rev-vdW-DF2 run on decomposition of molecularly adsorbed CO to surface-bound C and O on the ruthenium (101̄5) face with a pre-existing O adlayer of 14.8 atoms/nm², lateral cell area: 1.35 nm² (remark: not checked against measurements; the surface itself rearranges; the layer rearranges into a higher form than its reference, and a lower one may exist; the search may have missed a lower arrangement of the layer) finished: ΔE of reaction with adsorbates at infinite separation = 2.53 eV